Calculated properties

compound & system & theory & remark & vacancy creation energy referred to O2 at 0 K, with no correction [eV] \\
\hline
Rh(111)/Pca2_1-Hf0.5Zr0.5O2(111)/Rh(111) junction in short circuit & 6 cation planes thick, ordered alloy, fcc Rh strained to fit the film, abrupt single-domain model, polarization counted from cubic fluorite, polarized from bottom to top, with one O vacancy just above cation plane 1 from the bottom (by its place in the cubic fluorite), on a site that is fourfold in the bulk, one per 45 Å², neutral cell & PBEsol with a finer k-mesh on r2SCAN+rVV10 geometries & not checked against measurements & 3.80 \\